First-principles data

r²SCAN predicts that hexagonal Ge1 Ni1 Pd1 [P-62m, No. 189] has a bulk modulus B of 180 GPa.
r²SCAN gives monoclinic Ca2 Gd2 O5 [C2/m, No. 12] a density ρ of 5.59 g/cm³, a decomposition energy (negative if stable) of 69 meV/atom and an atomization energy per atom of 6.36 eV atom⁻¹.
r²SCAN gives monoclinic Hf3 N3 Y1 [P21/m, No. 11] a density ρ of 11.29 g/cm³, a decomposition energy (negative if stable) of 10 meV/atom, an atomization energy per atom of 7.07 eV atom⁻¹ and a D(EF) of 0.29 per eV per atom.
HSE gives monoclinic Ag2 F6 Na1 [C2/c, No. 15] a computed band-gap energy of 2.07 eV.
r2SCAN+U predicts that Cu3NiO5 [C2/m] has a computed band-gap energy of 0.00 eV.
r2SCAN+rVV10 predicts that monoclinic Ge1 Se5 V2 [C2/m, No. 12] has a cell volume per atom of 22.2 A^3/atom.
r2SCAN+rVV10 predicts that monoclinic Ag2 Cu2 O5 Se1 [P21, No. 4] has a magnetic moment of 0.00 Bohr magnetons per atom.
r²SCAN gives pyrochlore Lu2Ge2O7 [Fd-3m, No. 227] a density ρ of 8.47 g/cm³, a decomposition energy (negative if stable) of -47 meV/atom and an atomization energy per atom of 6.09 eV atom⁻¹.
r²SCAN predicts that trigonal B1 Hf3 [P-3m1, No. 164] has a magnetic moment of 0.00 Bohr magnetons per atom.
r2SCAN+rVV10 predicts that Ni2ZnAs2 [Pnnm] has a formation energy of -0.22 eV atom⁻¹.
r²SCAN predicts that hexagonal B2 Ru5 [P-6m2, No. 187] has a cell volume per atom of 11.6 A^3/atom.
r²SCAN gives V3AlN [Cmcm] (remark: the magnetic order is undecided) a magnetic moment of 0.00 Bohr magnetons per atom.
r2SCAN+rVV10 gives Tl8PbInTe6 [I4/m] a computed band-gap energy of 0.00 eV.
r²SCAN predicts that a (110)-oriented surface of tetragonal B6 Be4 H27 Li1 [P42, No. 77] (remark: perhaps lowered by a distortion) has a specific surface energy of 0.05 J/m².
r²SCAN gives Cr2V3N3 [I4/mmm] a G of 161 GPa and a Young modulus of 387 GPa.
r²SCAN predicts that rhombohedral Fe1 Ga1 Ni4 Te2 [R3m, No. 160] has a magnetic moment of 0.00 Bohr magnetons per atom.
r²SCAN predicts that tetragonal Au4 Cu3 Ni1 [P4/mmm, No. 123] has a magnetic moment of 0.00 Bohr magnetons per atom.
r²SCAN gives PdGa2O5 [P2/m] a density ρ of 6.17 g/cm³, a decomposition energy (negative if stable) of 9 meV/atom and an atomization energy per atom of 4.46 eV atom⁻¹.
r²SCAN predicts that rhombohedral Co1 Ga1 Ge2 [R-3m, No. 166] has a formation energy of 0.02 eV atom⁻¹.
r²SCAN gives tetragonal Cd5 K1 Ti1 [P4/nmm, No. 129] a density ρ of 5.82 g/cm³, a decomposition energy (negative if stable) of 117 meV/atom, an atomization energy per atom of 1.55 eV atom⁻¹ and a D(EF) of 0.52 per eV per atom.
r²SCAN gives hexagonal B2 Mg3 N4 [P-6, No. 174] a formation energy of -0.94 eV atom⁻¹.
r²SCAN predicts that trigonal F3 H1 O3 Si2 [P3, No. 143] has a formation energy of -2.79 eV atom⁻¹.
r2SCAN+U gives tetragonal Mg7 Mn7 Ni2 O16 [P-42m, No. 111] a G of 96 GPa and a Young modulus of 241 GPa.
r2SCAN+rVV10 gives orthorhombic As1 P1 Zr1 [Pnma, No. 62] a formation energy of -1.06 eV atom⁻¹.